Simulation summary

the oxidative addition of the H3C–SiF3 bond to BF was studied in OrbMol (a learned potential, on PBE0 structures), where its ΔE_rxn equals -158.26 kJ mol⁻¹ and its singlet–triplet gap of the inserting species equals 262.59 kJ mol⁻¹.
the insertion of B(OH) into H3Si-GeH3 was studied in OrbMol (a learned potential, on PBE0 structures), where its ΔE_rxn equals -164.84 kJ mol⁻¹ and its singlet–triplet gap of the inserting species equals 276.15 kJ mol⁻¹.